DFT results

Formula, Space group, Case, Functional, Integrated spin magnetization in the atom's Voronoi volume [electrons]
Si, -, "substitutional Mg impurity (Mg_Si), charge -1, spin 1/2, about C3v symmetry, nucleus: Si with 4 Si at 2.35 to 2.36 Å, 3.65 Å from the atom with the most spin, mean of 3 alike", PBEsol on HSE06 geometries, 0.032
4H-SiC, P63mc, "Ti on Si's site next to a vacancy of Si, 4H polytype, charge -3, spin 1/2, on the hexagonal site of Si and the quasi-cubic site of Si, about C1 symmetry, nucleus: Si with 4 C at 1.83 to 1.91 Å, 1.83 Å from the atom with the most spin, the lower in isotropic coupling's size of 2 such", r²SCAN on HSE06 geometries, 0.007